Computed values

Crystal; Case; Method; Remark; O 1s binding energy shift without final-state effects, relative to the O average in the defect-free film [eV]; O 1s binding energy shift without final-state effects, relative to the same atom in the absence of the defect [eV]
amorphous In-Zn oxide (In:Zn = 2:1); "O atom (bonded to 3 In and 1 Zn; 3.81 Å from the defect) at interstitial H (charge +1; as a hydroxyl; nearest metals Zn at 2.4 Å, In at 2.6 Å, In at 2.8 Å, In at 2.9 Å and In at 3.0 Å)"; r²SCAN; "not checked against measurements; a learned potential made the glass; the structure isn't a minimum in HSE06; without the cell's charged background, about 0.2 eV higher per unit of positive charge; with the core hole its sign may differ"; -0.24; 0.03